DFT results

formula  space group  case  theory  heat of solution of W on Re's site [eV]  heat of solution of W on Re's site at saturation [eV]  change of volume by one atom of W on Re's site [Å³]
ReCoB  Pnma  isolated W impurity  r²SCAN  -0.71  -0.24  0.9